CuAu-type InGaAs2, (V_Ga–Si_In) defect complex, In/Ga alternating (001) planes (ordered model, real alloy largely random), q = -2, C1 point symmetry by PBEsol at r²SCAN's lattice => mean bond length d_Si–As from the defect Si to its 4 nearest As atoms (64-atom host supercell, 1×1×1 k-mesh) 2.424 Å
wurtzite GaN, (Zn_Ga–F_N) defect complex, lowest-energy configuration for each charge state by HSE06 (remark: not checked against measurements) => (+1/-1) charge transition level above the VBM at -1.5% hydrostatic volume change 3.167 eV, (+1/-1) charge transition level above the VBM at -2% biaxial strain in the (001) plane 3.001 eV, ε(+1/-1) − E_VBM for the lowest-energy orientation under [100] uniaxial stress at -1% strain 3.073 eV, ε(+1/-1) − E_VBM for the lowest-energy orientation under [100] uniaxial stress at +1% strain 3.134 eV
atomic Cu adsorbed on Al-terminated θ-CuAl2(001) precovered with 5.5 Cu per nm², in-plane cell area 1.46 nm² by r²SCAN+rVV10//rev-vdW-DF2 (remark: the same calculation in rev-vdW-DF2 missed its lab check on clean surfaces; the surface itself rearranges; an adsorbed state may be short-lived; the layer has a lower arrangement that the search missed) => formation energy, Cu(s) reference -0.03 eV, change in adsorbate binding energy from the clean surface (positive = weakened, negative = strengthened) -0.42 eV
[Bi(C2HO4)(H2O)6]²⁺ dissolved in water, dodecahedral, singlet, ligand bound by 2 carboxyl O, protonated at carboxyl O; ligand, in any protonation state: oxalate by ωB97M-V/SMD//B3LYP-D4 with 12 explicit outer waters => total intrinsic atomic orbital (IAO) charge on the outer waters 0.59 e
near-interface Si dangling bond backed by three O, SiO2 on Si0.75Ge0.25(110) strained to Si, 4.3 Å into the amorphous SiO2 from interface 2, total charge 0, reaction: Si• + HCl → Si-Cl + H by LC-ωPBE + transition-state theory with a kT/h prefactor (remark: one path at one site in one model; an end point may not be fully relaxed; a higher saddle may be missing; not checked against measurements) => lg(kf/s⁻¹), ZPE-corrected, at 125 °C -2.2, lg(kf/s⁻¹), ZPE-corrected, at 400 °C 4.2, common logarithm of the zero-point-corrected back-reaction rate in s⁻¹ at 125 °C -15.9, common logarithm of the zero-point-corrected back-reaction rate in s⁻¹ at 400 °C -3.9
P6_3mc ZnO with a substitutional Lu_Zn concentration of 5.9×10²⁰ cm⁻³ (1.39% of Zn sites), regularly spaced neutral dopants, constrained to the pristine r2SCAN cell, no SO coupling by LAK on r²SCAN geometries (remark: the same calculation in HSE06 missed its lab check) => calculated band gap change of the undoped host at the same electron concentration in a jellium background -0.004 eV, increase in the absorption threshold energy on adding the same number of electrons to the undoped host in jellium 0.920 eV, optical mass of the pristine host at the same free-electron density with compensating jellium 0.398 m₀, unscreened Drude plasma energy with the dopants replaced by jellium at the same free-electron density 1.43 eV
a-SiO2/a-InGaZnO4 stack (model 2), Si atom (bonded to 3 O at 1.59 Å and 1 F at 1.64 Å; bonded to the added F; 1.7 Å into the amorphous SiO2 from the interface) at an O vacancy with added F (charge +1; 0.5 Å into the amorphous SiO2 from the interface) in a stack by HSE06 ΔSCF (remark: atoms' shifts narrowly missed their lab check; one small model of the interface; includes a wider rearrangement of the stack; the frozen core made Si's shifts 12% too large in test molecules) => Si 2p core-level shift with respect to the mean binding energy in the interior of a-SiO2 without the defect 1.23 eV
In-Zn-O in the amorphous phase (In:Zn at. ratio 1:1), O atom (bonded to 3 In and 1 Zn; 3.63 Å from the defect) at an O vacancy (charge +2; the missing O was bonded to 3 In and 1 Zn; nearest metals In at 2.0 Å, Zn at 2.2 Å, In at 2.4 Å, In at 2.5 Å and In at 3.5 Å) by r2SCAN (remark: such values missed their lab check; a learned potential made the glass) => ¹⁷O C_Q -1.44 MHz, asymmetry ηQ of the quadrupole coupling tensor 0.24
gaseous MoFCl2, name: dichlorofluoromolybdenum by binary-encounter-Bethe (BEB) theory on G0W0 levels//ωB97X-D3(BJ) (remark: not checked against measurements) => k_ion (Maxwellian electrons, kBT = 2 eV) 2.8e-16 m³/s, k_ion (Maxwellian electrons, kBT = 3 eV) 2.4e-15 m³/s, k_ion (Maxwellian electrons, kBT = 5 eV) 1.7e-14 m³/s, k_ion (Maxwellian electrons, kBT = 10 eV) 8.8e-14 m³/s
otherwise adsorbate-free Ge(001)-(2×1), reaction CH3* + H* → CH4(g) (recombinative desorption) at neighbouring atoms of two dimers in one row (Ge-CH3 and Sn-H), A = 2.56 nm² per surface cell by transition-state theory on HSE06-D3(BJ)//r²SCAN+rVV10 (remark: r2SCAN+rVV10 missed its lab check on barriers) => base-10 logarithm of the barrier-crossing rate constant in s⁻¹ at 300 °C -8.8, base-10 logarithm of the barrier-crossing rate constant in s⁻¹ at 400 °C -5.5, base-10 logarithm of the barrier-crossing rate constant in s⁻¹ at 500 °C -3.1
HfZrO4 (Pc), La on Zr's site next to a vacancy of O, on the O site with 1 Hf + 2 Zr neighbours at a mean 2.11 Å, net spin 1 μB at charge 0 and 0 μB at charge -1 by HSE06 (remark: such barriers missed their lab check, and real ones can be far lower) => classical activation energy for electron capture at charge 0, from the CC diagram 0.02 eV, non-radiative electron-capture barrier by Marcus theory, starting from charge state 0 0.02 eV
alpha-quartz SiO2 (P3221), (V_O–C_O) defect complex, μ_tot(q = +2) = 0 μB, μ_tot(q = +1) = 1 μB by DD-r²SCAN (remark: an unsure charge correction; such barriers missed their lab check, and real ones can be far lower) => height of the crossing point above the initial-state minimum in the configuration coordinate diagram, hole capture at q = +1 0.43 eV, Marcus barrier for hole capture in charge state +1 0.28 eV
amorphous In-Zn oxide (In:Zn = 2:1), O atom (bonded to 4 In; 3.56 Å from the defect) at interstitial H (charge +1; as a hydroxyl; nearest metals Zn at 2.4 Å, Zn at 2.5 Å, In at 2.6 Å, Zn at 2.6 Å and Zn at 3.0 Å) by HSE06 on r²SCAN geometries (remark: such values missed their lab check; a learned potential made the glass) => ¹⁷O C_Q 5.05 MHz
extra Bi atom in porous OSG (SiCOH) with CH3:Si = 2:3, εF = Eg/2, referenced to the VBM by PBEsol on r²SCAN geometries (remark: not checked against measurements; the glass is a bond-switching model) => preferred charge state 0.00 e
periclase (MgO), (Sc_Mg–Li_Mg) defect complex, charge +1, spin 1/2, about Cs symmetry, nucleus: Sc with 6 O at 2.06 to 2.13 Å, part of the defect, 3.6 Å from the atom with the most spin by PBEsol on HSE06 geometries (remark: not checked against measurements; HSE06, which gave the structure, may spread the hole too far) => ⁴⁵Sc quadrupolar coupling constant CQ 2.98 MHz
diamond (C), Cd_C, charge 0, spin 1, about C3v symmetry, nucleus: C with 4 C at 1.51 to 1.55 Å, 2.28 Å from the atom with the most spin, mean of 3 alike by DD-PBE0 on HSE06 geometries => isotropic HFCC for ¹³C 12.2 MHz, ¹³C anisotropic hyperfine parameter b (A∥ = a + 2b) 1.93 MHz, spin-up minus spin-down electron count in the atom's Voronoi cell 0.028 electrons
amorphous In-Ga-Zn oxide (In:Ga:Zn = 1:1:4), O atom (bonded to 1 Ga and 3 Zn; 3.33 Å from the defect) at an O vacancy with one H 4.2 Å away (charge -1; as H on metal; the missing O was bonded to 4 Zn; the metals nearest to the vacant site are Zn at 1.5 Å, Zn at 1.7 Å, In at 2.1 Å, Zn at 2.7 Å and Zn at 3.3 Å) by LAK on r²SCAN geometries (remark: such values missed their lab check; a learned potential made the glass; it may ionize in a larger cell; metals trap two of the electrons, and in HSE06 such forms are almost never as stable as charge +1) => ¹⁷O C_Q 2.71 MHz
reaction 2 MoI4(g) + (CH3)2NNH2(g) → Mo2N(s) + CH3NCH2(g) + 3/2 H2(g) + 4 I2(g) by optB88-vdW//rev-vdW-DF2 (remark: this method missed its lab check, putting depositions too far uphill) => electronic reaction energy ΔEr 1.68 eV, free energy change of the reaction at 200 °C, 1 bar of each gas -0.68 eV, free energy change of the reaction at 300 °C, 1 bar of each gas -1.07 eV, free energy change of the reaction at 400 °C, 1 bar of each gas -1.46 eV
silicon (111) surface terminated with one OH group per outermost atom, band of the O-H stretch of OH bonded to Si (one mode per cell) at the reacting site after the step O-H* + MoO2Cl2 → O-MoO2Cl* + HCl, in-plane cell area of 1.2 nm² by PBEsol (remark: not checked against measurements; an idealized termination; the product may have lower forms; rough, from few k-points) => infrared band strength per cell, summed over the two in-plane axes 130 km/mol
amorphous 1:3:6 indium-gallium-zinc oxide, O atom (bonded to 2 Ga and 1 Zn at 1.82 to 1.98 Å), no defects, quench #7 by HSE06 on r²SCAN geometries (remark: such values missed their lab check; a learned potential made the glass) => ¹⁷O C_Q 5.69 MHz
Al1 As4 In3 (P-43m), Pt_Al, alloy with an ordered atomic arrangement by r²SCAN+rVV10 with HSE06 band edges => q_min (lowest stable charge state) -1 e
amorphous GeSe, reaction Ge-Se + H2 → Ge-H + H-Se of one molecule with one Ge-Se bond, at one 2.53 Å bond picked for a low transition state, with the attacked Ge bonded to 2 Se and 1 Ge, and the leaving Se to 2 Ge at an angle of 99° to the bond, at the transition state by r²SCAN+rVV10 (remark: a learned potential made the glass; the highest of 2 saddles; a higher saddle may lie on the way) => QTAIM charge of the attacked Ge center 0.53 e, net Bader charge on the departing Se -0.54 e, Bader charge q of the attacking H from the incoming molecule -0.27 e, Bader charge on the transferred H atom 0.15 e
vacuum-separated ZrO2 (001) slab containing 6 cation planes and constructed from the antipolar orthorhombic structure (space group Pbca), HF adsorbed on both surfaces at 2 per 53 Å² each, indexed to lattice parameters 10.1, 5.3 and 5.1 Å by PBEsol on r²SCAN+rVV10 geometries (remark: not checked against measurements) => surface energy per unit area (mean of both faces, relative to the crystal and free HF at 0 K) 0.14 J m-2, energy measured from the monoclinic (P21/c) bulk and a reservoir of free HF at 0 K 79.3 meV per cation, energy of the parent bulk crystal relative to the bulk monoclinic (P21/c) phase 41.0 meV per cation
intermediate in the aqueous cleavage of the Sn-O bond of Sn(CH3)(OH)2-OSn(OH)2CH3 (a cluster model of a tin-oxo resist) by HF, 3 further explicit waters, etchant at 1 mol/L, a path on which the metal first binds the new group; at this point: with the bond whole and a new group other than water on the metal by B3LYP-D4/C-PCM => Sn(central)–O(leaving) bond length 2.092 Å, tin–fluorine distance in the new bond 2.042 Å, ∠(new ligand–central atom–leaving group) 86 °